Computed values

With DFT-LDA, we obtain for an ultrathin sheet of r-boron nitride (thickness 1 layer) (remark: doubtful: it includes the strain energy of another functional's geometry) a formation energy of -1.66 eV per atom.

Calculations on the (110) L21 Ni₂MnIn surface (4.3 Å thin film) with GGA-PBE yield a magnetic moment of 1.14 μB per atom.